First-principles data

h-BN [P63/mmc, #194], (B_N–O_N) defect complex, at the measured lattice, charge 0, spin 1/2, about C1 symmetry, nucleus: B with 1 N at 1.42 Å, 1 O at 1.53 Å and 1 B at 1.55 Å, 1.55 Å from the atom with the most spin by PBEsol on HSE06 geometries -> isotropic hyperfine parameter a for ¹¹B -7.54 MHz, dipolar hyperfine coupling T of ¹¹B (A∥ = a_iso + 2T) 9.65 MHz, ¹¹B quadrupolar coupling constant CQ -4.36 MHz, spin density integrated over the atom's Voronoi cell 0.152 electrons